Calculated properties

Compound  Symmetry  Case  Theory  Remark  Result
hydroxylated m-HfO2(-111) surface with 2.3 nm⁻² terminal and 2.3 nm⁻² bridging OH  -  reaction O-H* + O-AlMe2* → (O)2AlMe* + CH4 (later ligand exchange; following O-H* + AlMe3 → O-AlMe2* + CH4; the grafted Al is bonded to one O and one OH of the surface), 1.31 nm² cell  r2SCAN+rVV10  -  highest occupied orbital energy E_HOMO of the reacted slab (vacuum level at zero, any gaseous product desorbed) -6.78 eV; vacuum-referenced LUMO level of the slab after the step and desorption of any gaseous product -2.36 eV; change in slab dipole per cell along the outward normal from before to after the step, once any volatile product has left -0.13 e Å
amorphous In-Ga-Zn oxide (In:Ga:Zn = 3:1:2)  -  O atom (bonded to 1 In and 2 Ga; 3.04 Å from the defect) at two interstitial H from a split H2 (charge 0; as one H on metal and a hydroxyl; the metals nearest to either H are Zn at 1.6 Å, Zn at 1.9 Å, Ga at 2.3 Å, Zn at 2.5 Å and In at 2.7 Å)  HSE06 on r2SCAN geometries  such values missed their lab check; a learned potential made the glass; includes a lasting rearrangement of the glass  ¹⁷O quadrupolar coupling constant C_Q 5.19 MHz
monoclinic indium gallium zinc oxide InGaZnO4  P2/m  Mg_Zn-W_In associate, Ga and Zn ordered in rows, charge +1, spin 1, on the In site with 6 O at a mean 2.19 Å, about C1 symmetry, nucleus: Zn with 4 O at 1.96 to 2.04 Å, 3.55 Å from the atom with the most spin  HSE  sensitive to the k-mesh; the isotropic part lacks core polarization  ⁶⁷Zn isotropic hyperfine interaction A_iso 2.92 MHz; ⁶⁷Zn anisotropic hyperfine constant b (A∥ = a + 2b) 0.17 MHz
monoclinic ZrO2  P2_1/c  C_O-Ge_Zr associate, charge +1, spin 1/2, on the O site with 4 Zr at a mean 2.21 Å, about C1 symmetry, nucleus: O with 1 C at 1.41 Å and 3 Zr at 2.15 to 2.43 Å, 1.41 Å from the atom with the most spin  PBEsol on HSE06 geometries  this charge is never the stable one  ¹⁷O A_iso -6.80 MHz; ¹⁷O dipolar hyperfine coupling T (A∥ = a_iso + 2T) -22.1 MHz; ¹⁷O quadrupolar coupling constant CQ -6.72 MHz; net spin within the atom's Voronoi cell 0.132 electrons
non-crystalline In-Zn oxide of metal composition In:Zn = 1:5  -  Zn atom (bonded to 4 O; 3.25 Å from the defect) at interstitial H (charge -1; as H on metal; nearest metals Zn at 1.6 Å, Zn at 1.7 Å, Zn at 2.9 Å, Zn at 3.2 Å and Zn at 3.2 Å)  HSE06 on r2SCAN geometries  such values missed their lab check; a learned potential made the glass; usually not the lowest form at this charge; includes a lasting rearrangement of the glass  C_Q(⁶⁷Zn) 27.8 MHz
Sb at the Σ11 (332)[1-10] symmetric tilt grain boundary in bcc Mo  -  substituting on the most open Mo site, one solute atom per 0.93 nm²  r²SCAN  this method missed its lab check  E_seg relative to a substitutional site in bulk Mo (negative if bound) -0.81 eV
H2 adsorbed on Al-terminated NiAl(100)  -  -  RPBE//rev-vdW-DF2  the same calculation in rev-vdW-DF2 missed its lab check  adsorption energy E_ads (negative = bound) 0.00 eV
initially bare hexagonal La2O3(0001), after replacing 0.8 O per nm² by 2 Cl each  -  1.20 nm² cell  r2SCAN+rVV10  from a provisional projection  Cl-La ICOHP (avg.), added Cl attached to 3 La -2.20 eV; ICOBI_avg (Cl–La) for added Cl with 3 Cl–La bonds 0.34
hydroxylated (1-102)-oriented α-Al2O3 slab with 4.1 singly coordinated and 4.1 bridging OH groups per nm²  -  Cl atom (bonded to Al of the surface; accepting 2 H bonds from O) of reacted SiCl4 (split into Cl3Si (on O) and Cl (on Al)), coverage 0.82 per nm²  r2SCAN ΔSCF on r2SCAN+rVV10 geometries  its lab check passed, but had no case like this; other products may be lower  EB(Cl 2p3/2) (adsorbate-free surface E_vac = 0, calibrated to one experimental line) 203.94 eV
bare RuAl(110)  -  ordered monolayer of the thiol C8H18S (R-SH → RS* + ½ H2, R = octyl), 5.32 molecules per nm², 2 per cell  optB88-vdW on rev-vdW-DF2 geometries  not checked against measurements; r2SCAN+rVV10's magnetism here may be an artefact  reaction energy per molecule relative to the uncoated surface and gas-phase molecules (negative = favorable) -2.77 eV
GeO2 film on the Ge(001) substrate  -  Ge atom (bonded to 3 Ge at 2.53 to 2.62 Å; 0.0 Å from the defect's centre; 1.1 Å into the Ge from the interface) at a Ge dangling bond (backed by three Ge) (charge -1; 1.1 Å into the Ge from the interface) in a stack  r2SCAN ΔSCF on HSE06 geometries  atoms' shifts narrowly missed their lab check; one small model of the interface  XPS binding-energy shift of Ge 2p from the same atom's defect-free value -0.88 eV
Ga(C2H5)3 + CH3 → Ga(C2H4)(C2H5)2 + CH4 (abstraction, gas phase)  -  -  r2SCAN-D4//ωB97X-D3(BJ)  the same calculation in ωB97M-V missed its lab check on activation energies  enthalpy of the doublet transition state relative to the separated reactants at 298 K 28.9 kJ mol⁻¹
gaseous Ga(NEt2)2  -  name: bis(diethylamido)gallium  G0W0@ωB97X-D3(BJ)//ωB97X-D3(BJ)  not checked against measurements  vertical ionization energy from occupied level 31 (counted from the HOMO, degenerate levels as one) 27.2 eV
non-crystalline In-Ga oxide of metal composition In:Ga = 1:5  -  Ga atom (bonded to 5 O; 2.75 Å from the defect) at an O vacancy (charge 0; the missing O was bonded to 3 Ga; nearest metals Ga at 1.4 Å, Ga at 1.7 Å, Ga at 2.8 Å, Ga at 3.1 Å and Ga at 3.3 Å)  r²SCAN  such values missed their lab check; a learned potential made the glass; includes a lasting rearrangement of the glass  ⁷¹Ga quadrupole coupling C_Q (eQV_zz/h) 9.4 MHz; asymmetry ηQ of the quadrupole coupling tensor 0.62
the aqueous oxidation of the Si-Ge bond of Si(GeH3)2(OH)-GeH3 (a cluster model of SiGe) by H2O2 with HF  -  3 further explicit waters, etchant at 1 mol/L, its parts already together, multistep oxidation  PBE0-D3(BJ)/SMD//B3LYP-D4  this method missed its lab check; a structure keeps a stray imaginary mode  ΔG_TS2 relative to the separated reactants, concerted Ge-O formation, Si-Ge and O-O scission and 4 H transfers, 25 °C 80.0 kJ mol⁻¹
amorphous In-Zn oxide (In:Zn = 1:2)  -  Zn atom (bonded to 4 O; 2.88 Å from the defect) at interstitial H (charge -1; as H on metal; nearest metals Zn at 1.6 Å, In at 1.8 Å, Zn at 2.4 Å, Zn at 2.9 Å and Zn at 3.1 Å)  LAK on r2SCAN geometries  such values missed their lab check; a learned potential made the glass; usually not the lowest form at this charge  C_Q(⁶⁷Zn) 25.8 MHz
CO on TiN(111) covered by a full layer of F at the positions the next N atoms would take  -  coverage 1.08 per nm², intact  r2SCAN+rVV10  an idealized termination; a bond of the surface opens  total Bader charge summed over the adsorbate atoms, net of nuclear charge -1.35 e; ΔΦ_ads 0.70 eV
reaction NH3* → NH2* + H* on Rh(211) precovered with 1.7 hfac per nm²  -  1.78 nm² cell, hfac: hexafluoroacetylacetonate  r2SCAN+rVV10//rev-vdW-DF2  the same calculation in rev-vdW-DF2 missed its lab check on clean surfaces' barriers; the layer has a lower arrangement that the search missed; the search may have missed a lower arrangement of the layer; the slab's lower magnetic state isn't used  barrier height from the adsorbed reactant to the transition state 1.20 eV; reverse activation barrier from the separately adsorbed products 1.20 eV
α-SiO2(0001) (quartz) with 9.7 geminal Si–OH groups per nm²  -  C atom (in C2H6Al; bonded to 3 H and Al; one of 2 alike) of the adsorbed product of the step O-H* + AlMe3 → O-AlMe2* + CH4, coverage 0.70 per nm²  r2SCAN ΔSCF on r2SCAN+rVV10 geometries  its lab check passed, but had no case like this; the product may have lower forms  EB(C 1s) (adsorbate-free surface E_vac = 0, calibrated to one experimental line) 288.60 eV
non-crystalline In-Ga oxide of metal composition In:Ga = 1:1  -  O atom (bonded to 3 In; 3.27 Å from the defect) at an O vacancy (charge 0; the missing O was bonded to 3 In and 1 Ga; nearest metals Ga at 1.6 Å, In at 2.1 Å, In at 2.6 Å, In at 2.6 Å and Ga at 3.6 Å)  r²SCAN  such values missed their lab check; a learned potential made the glass  ¹⁷O quadrupolar coupling constant C_Q 4.34 MHz; asymmetry ηQ of the quadrupole coupling tensor 0.55
amorphous phase of In-Ga-Zn-O with 3:1:1 cation stoichiometry  -  O atom (bonded to 3 In and 1 Ga; 3.96 Å from the defect) at an O vacancy holding two H (charge 0; as two H on metals; the missing O was bonded to 3 In and 1 Zn; nearest metals In at 2.1 Å, In at 2.1 Å, Zn at 2.3 Å, In at 2.5 Å and Zn at 2.9 Å)  HSE06 on r2SCAN geometries  such values missed their lab check; a learned potential made the glass  ¹⁷O quadrupolar coupling constant C_Q 1.85 MHz
interstitial O near the interface of amorphous Al2O3 on amorphous InGaZnO4  -  4.1 Å into the amorphous InGaZnO4 from interface 2, bonded to 1 Ga + 1 O + 1 Zn at charge 0, bonded to 1 Al + 2 In + 1 Zn at charge -2, Fermi level at the VBM of amorphous InGaZnO4, against O2 molecules  HISS  one site in one model; not converged with the cell's size; its depth differs with its charge; not checked against measurements  ΔHf (q = -1) 3.42 eV
CuAl2  I4/mcm  Sc on Cu's site  PBEsol on r2SCAN geometries  not checked against measurements  solution energy of Sc relative to bulk Sc and bulk Cu 1.57 eV
outdiffusion of atomic fluorine at the cobalt/silicon-terminated CoSi2(110) surface  -  1.2 F atoms/nm², from its most stable site up to 2.15 Å deep to that on the surface  RPBE on rescaled rev-vdW-DF2 geometries  not checked against measurements  overall electronic energy barrier (w/o ZPVE) 0.22 eV